Formula & System & Theory & Remark & Result \\
\hline
Pca2_1 HfO2 (011) slab in vacuum (8 cation layers) & c as the polar axis, H⁺ adsorbed on the negative surface and O exchanged for N on the positive surface, 1 of each per cell of area 37 Å² & r2SCAN+rVV10 & not checked against measurements & avg. bond length (cation layer no. 1 from the +P surface) 2.074 Å; avg. bond length (cation layer no. 2 from the +P surface) 2.147 Å; avg. bond length (cation layer no. 3 from the +P surface) 2.137 Å; avg. bond length (cation layer no. 4 from the +P surface) 2.130 Å; avg. bond length (cation layer no. 5 from the +P surface) 2.131 Å; avg. bond length (cation layer no. 6 from the +P surface) 2.130 Å \\
a free-standing (001) film of 6 cation layers cut from θ (C2/m) Al2O3 & indexed on a 11.8 × 2.9 × 5.6 Å cell, 2×1 cell, with 2 NH3 taken up on each face per 34 Å² cell & r2SCAN+rVV10 & not checked against measurements & mean cation–anion bond length in cation layer 1 (numbered from the surface, average of the two faces) 1.853 Å; mean cation–anion bond length in cation layer 2 (numbered from the surface, average of the two faces) 1.851 Å; mean cation–anion bond length in cation layer 3 (numbered from the surface, average of the two faces) 1.850 Å \\
free-standing (011) slab of monoclinic (P21/c) ZrO2 with 8 cation layers & bare slab subjected to a biaxial strain of -3% & r2SCAN+rVV10 & not checked against measurements & mean cation–anion bond length in cation layer 1 (numbered from the surface, average of the two faces) 2.064 Å; mean cation–anion bond length in cation layer 2 (numbered from the surface, average of the two faces) 2.113 Å; mean cation–anion bond length in cation layer 3 (numbered from the surface, average of the two faces) 2.131 Å; mean cation–anion bond length in cation layer 4 (numbered from the surface, average of the two faces) 2.127 Å \\
Pca2_1 Hf0.5Zr0.5O2 (001) slab in vacuum (4 cation layers) & bulk polarization along c, layer-by-layer Hf/Zr ordering, no adsorbates, face labels follow the as-cut polarization & r2SCAN+rVV10 & not checked against measurements; the film left that phase as it relaxed, and what it became depends on the search & avg. bond length (cation layer no. 1 from the +P surface) 2.058 Å; avg. bond length (cation layer no. 2 from the +P surface) 2.113 Å; avg. bond length (cation layer no. 3 from the +P surface) 2.113 Å; avg. bond length (cation layer no. 4 from the +P surface) 2.058 Å \\
6-cation-layer unsupported (112) slab of anatase TiO2 (space group I41/amd) & adsorbate density 1 HF/29 Å² on each face & r2SCAN+rVV10 & not checked against measurements & mean cation–anion bond length in cation layer 1 (numbered from the surface, average of the two faces) 1.890 Å; mean cation–anion bond length in cation layer 2 (numbered from the surface, average of the two faces) 1.941 Å; mean cation–anion bond length in cation layer 3 (numbered from the surface, average of the two faces) 1.945 Å \\